ordered Ta$_{0.5}$Nb$_{2.5}$C$_2$ (space group No. 12) by DFT-r2SCAN => magnetic moment per atom 0.00 μB per atom
Mg$_6$Ag$_3$Cd intermetallic (space group No. 11) by DFT-r2SCAN => magnetic moment per atom 0.00 μB per atom